r2SCAN gives Ca₄Pt₄AlCd (space group Pmmm) a volume of 21.9 Å³ per atom.